Calculated properties

clean Ru(0001), reaction HfCl4 → HfCl3* + Cl* at a full inhibitor layer of bis(dimethylamino)dimethylsilane (bound by SiMe2(NMe2)2 → SiC6H17N2* + ½ H2; 1.9 per nm²), less one molecule per cell,, 1.57 nm² cell
functional: optB88-vdW//r2SCAN+rVV10
remark: not checked against measurements
ΔE‡ relative to the separated reactants: -2.45 eV
E_a from the adsorbed state: 0.26 eV
shift of the transition-state energy by the inhibitor, inhibited less uninhibited surface, each at its best site: -0.21 eV
reaction energy before product desorption, relative to the separated reactants: -2.54 eV

amorphous Al2O3 with 7.2 OH per nm², reaction O-H* + Hf(NMe2)4 → O-Hf(NMe2)3* + HNMe2 (Hf(NMe2)4 = tetrakis(dimethylamido)hafnium) at a full inhibitor layer of butylphosphonic acid (bound by BuPO3H2 + OH* → PC4H10O3* + H2O; 5.4 per nm²), less one molecule per cell,, 1.11 nm² cell
functional: ωB97M-V//r2SCAN+rVV10
remark: not checked against measurements; from a constrained structure, not a true saddle; one patch of a glass that a learned potential made; the reference layer relaxed to a lower form; the slab has a lower form
ΔE‡ relative to the separated reactants: 4.32 eV
E_a from the adsorbed state: 5.38 eV

non-crystalline HfO2 with 6.7 surface OH groups per square nanometer, reaction Hf(NMe2)4 → HfC8H24N4(H)* (in which the surface's O-H bond parts, with what it took from the surface in brackets; Hf(NMe2)4 = tetrakis(dimethylamido)hafnium) at a full inhibitor layer of pyrrole (bound by pyrrole + OH* → C4H4N* + H2O; 3.3 per nm²), less one molecule per cell,, 1.19 nm² cell
functional: r2SCAN+rVV10
remark: not checked against measurements; from a constrained structure, not a true saddle; one patch of a glass that a learned potential made
ΔE‡ relative to the separated reactants: -1.49 eV
shift of the transition-state energy by the inhibitor, inhibited less uninhibited surface, each at its best site: 0.96 eV

bare Cu(111), reaction Hf(NMe2)4 → Hf(NMe2)3* + NMe2* (Hf(NMe2)4 = tetrakis(dimethylamido)hafnium) at a full inhibitor layer of ethanol (bound by EtOH → C2H5O* + ½ H2; 4.7 per nm²), less one molecule per cell,, 1.48 nm² cell
functional: rev-vdW-DF2//r2SCAN+rVV10
remark: not checked against measurements; an unconfirmed saddle; the inhibitors move aside, over an unknown barrier
ΔE‡ relative to the separated reactants: 0.33 eV
E_a from the adsorbed state: 0.91 eV

a-SiN:H with 20 at.% H (Si44N62H26 model), reaction Si-H + HF → Si-F + H2 of one molecule with one Si-H bond, at one 1.48 Å bond picked for a low transition state, with the attacked Si bonded to H at 1.48, N at 1.69, N at 1.72 and N at 1.78 Å, and the leaving H to 1 Si
functional: rev-vdW-DF2 on r2SCAN+rVV10 geometries
remark: barely checked against measurements; the glass is a bond-switching model; other bonds change too; probably about 0.2 eV too low, to judge by coupled cluster on molecules
E_TS (vs. free gas + empty glass): 0.54 eV
reaction barrier measured from the molecule's most stable state beside the bond: 1.37 eV

clean W(110), reaction [C5H14NSi]* + Hf(NEtMe)4 → NEtMe* + [C5H14NSi]Hf(NEtMe)3* (Hf(NEtMe)4 = tetrakis(ethylmethylamido)hafnium) at a full inhibitor layer of (dimethylamino)trimethylsilane (bound by SiMe3(NMe2) → SiC5H14N* + ½ H2; 2.0 per nm²), 1.48 nm² cell
functional: r2SCAN+rVV10
remark: not checked against measurements; from a constrained structure, not a true saddle
ΔE‡ relative to the separated reactants: 1.71 eV
E_a from the adsorbed state: 2.49 eV

clean Mo(110), reaction MoCp2H2 → C10H11Mo* + H* (by C-H scission; MoCp2H2 = bis(cyclopentadienyl)dihydridomolybdenum) at a full inhibitor layer of acetylacetone (enol) (bound by Hacac → C5H7O2* + ½ H2; 3.3 per nm²), less one molecule per cell,, 1.54 nm² cell
functional: optB88-vdW//r2SCAN+rVV10
remark: not checked against measurements; the top may be a constrained point on the way into the layer
ΔE‡ relative to the separated reactants: 1.32 eV
E_a from the adsorbed state: 2.25 eV
shift of the transition-state energy by the inhibitor, inhibited less uninhibited surface, each at its best site: 3.88 eV

m-ZrO2(-111) hydroxylated with 4.5 bridging OH nm⁻², reaction O-H* + MoCl5 → O-MoCl4* + HCl at a full inhibitor layer of aniline (bound by aniline + OH* → C6H6N* + H2O; 2.3 per nm²), less one molecule per cell,, 1.33 nm² cell
functional: HSE06-D3(BJ)//r2SCAN+rVV10
remark: not checked against measurements; its electronic state is in doubt
ΔE‡ relative to the separated reactants: -2.58 eV
E_a from the adsorbed state: 0.68 eV
shift of the transition-state energy by the inhibitor, inhibited less uninhibited surface, each at its best site: -0.14 eV

model of the native oxide film on cobalt, wurtzite CoO(0001) with bridging OH at a surface density of 5.7 nm⁻², reaction O-H* + Hf(NMe2)4 → O-Hf(NMe2)3* + HNMe2 (Hf(NMe2)4 = tetrakis(dimethylamido)hafnium) at a full inhibitor layer of aniline (bound by aniline + OH* → C6H6N* + H2O; 3.6 per nm²), 1.40 nm² cell
functional: r2SCAN+rVV10
remark: not checked against measurements
ΔE‡ relative to the separated reactants: 0.27 eV
E_a from the adsorbed state: 1.08 eV

amorphous Ta2O5 with 4.7 OH per nm², reaction MoCl5 → MoCl4* + Cl* at a full inhibitor layer of aniline (bound by aniline + OH* → C6H6N* + H2O; 3.9 per nm²), less one molecule per cell,, 1.27 nm² cell
functional: rev-vdW-DF2//r2SCAN+rVV10
remark: not checked against measurements; an unconfirmed saddle; one patch of a glass that a learned potential made; the slab has a lower form
ΔE‡ relative to the separated reactants: -0.09 eV

amorphous Si3N4 surface with 4.3 NH2 nm⁻² and 4.3 NH nm⁻², reaction N-H* + Ti(NMe2)4 → N-Ti(NMe2)3* + HNMe2 (Ti(NMe2)4 = tetrakis(dimethylamido)titanium) at a full inhibitor layer of acetylacetone (enol) (bound by Hacac + NH2* → C5H7O2* + NH3; 3.4 per nm²), 1.16 nm² cell
functional: rev-vdW-DF2//r2SCAN+rVV10
remark: not checked against measurements; from a constrained structure, not a true saddle; its edge-sharing tetrahedra may be unusually reactive; one patch of a glass that a learned potential made; the slab has a lower form
ΔE‡ relative to the separated reactants: 6.61 eV
E_a from the adsorbed state: 7.27 eV
shift of the transition-state energy by the inhibitor, inhibited less uninhibited surface, each at its best site: 6.88 eV

Cu native-oxide surrogate, Cu2O(100) with 5.6 bridging OH per square nanometer, reaction [C6H6N]* + Ru(EtCp)2 → EtCp* + [C6H6N]Ru(EtCp) (Ru(EtCp)2 = bis(ethylcyclopentadienyl)ruthenium) at a full inhibitor layer of aniline (bound by aniline + OH* → C6H6N* + H2O; 4.2 per nm²), less one molecule per cell,, 1.43 nm² cell
functional: rev-vdW-DF2//r2SCAN+rVV10
remark: not checked against measurements; a surface atom is drawn up, over an unknown barrier; from a constrained structure, not a true saddle
ΔE‡ relative to the separated reactants: 4.20 eV
E_a from the adsorbed state: 4.89 eV